{"compound": "monoclinic CsRbPuO2Br4", "space_group": "Cm, #8", "method": "GGA-PBEsol", "mean Cs–neighbor distance (11 nearest neighbors) [Å]": 3.687, "mean Rb–neighbor distance (11 nearest neighbors) [Å]": 3.673}